With ωB97X-D3(BJ), we obtain for the gas-phase oxygen atom transfer (OAT) reaction of Mo(CH2CHCHCH2)2 with N2O forming MoO(CH2CHCHCH2)2 and N2 an activation entropy at 298 K and 1 bar (from separated reactants, singlet path) of -183.7 J/(mol K) and a zero-point contribution to the activation enthalpy (from separated reactants, singlet path) of 9.1 kJ/mol.
Calculations on the gas-phase ligand exchange Mo((CH3)3CN)2(N(CH3)2)2 + SiH2Cl2 → Mo((CH3)3CN)2(N(CH3)2)Cl + SiH2ClN(CH3)2 with ωB97X-D3(BJ) yield an activation entropy at 298 K and 1 bar (from separated reactants, singlet path) of -238.2 J/(mol K) and a zero-point contribution to the activation enthalpy (from separated reactants, singlet path) of 12.9 kJ/mol.
Calculations on the reaction of RuOF3I with HI to form RuOF2I2 and HF in the gas phase with ωB97X-D3(BJ) yield an activation entropy at 298 K and 1 bar (from separated reactants, singlet path) of -152.5 J/(mol K) and a zero-point contribution to the activation enthalpy (from separated reactants, singlet path) of -0.8 kJ/mol.
With ωB97X-D3(BJ), we obtain for the gas-phase abstraction Rh(EtCp)(chd) + OH → Rh(cyclo[C(CHCH3)CHCHCHCH])(chd) + H2O (chd: 1,3-cyclohexadiene) an activation entropy at 298 K and 1 bar (from separated reactants, doublet path) of -131.1 J/(mol K) and a zero-point contribution to the activation enthalpy (from separated reactants, doublet path) of -1.4 kJ/mol.
With ωB97X-D3(BJ), we obtain for the gas-phase abstraction reaction of RhH(CO)4 with CF3 to give Rh(CO)4 and CHF3 an activation entropy at 298 K and 1 bar (from separated reactants, doublet path) of -143.1 J/(mol K) and a zero-point contribution to the activation enthalpy (from separated reactants, doublet path) of -0.5 kJ/mol.
With ωB97X-D3(BJ), we obtain for the gas-phase silylation Co(acac)2 + Si2H6 → Co(SiH3)(acac) + SiH3OC(CH3)(CHC(CH3)(O)) (acac: acetylacetonate) an activation entropy at 298 K and 1 bar (from separated reactants, quartet path) of -172.8 J/(mol K) and a zero-point contribution to the activation enthalpy (from separated reactants, quartet path) of 6.5 kJ/mol.
Calculations on the gas-phase protolysis Nb((CH3)3CN)(N(CH3)2)3 + (CH3)3CNH2 → Nb((CH3)3CNH)((CH3)3CN)(N(CH3)2)2 + HN(CH3)2 with ωB97X-D3(BJ) yield an activation entropy at 298 K and 1 bar (from separated reactants, singlet path) of -203.4 J/(mol K) and a zero-point contribution to the activation enthalpy (from separated reactants, singlet path) of -5.5 kJ/mol.
With ωB97X-D3(BJ), we obtain for the gas-phase protolysis Al(CH3CH(CH3)O)(CH3)Cl + HCl → Al(CH3CH(CH3)O)Cl2 + CH4 an activation entropy at 298 K and 1 bar (from separated reactants, singlet path) of -146.2 J/(mol K) and a zero-point contribution to the activation enthalpy (from separated reactants, singlet path) of 0.4 kJ/mol.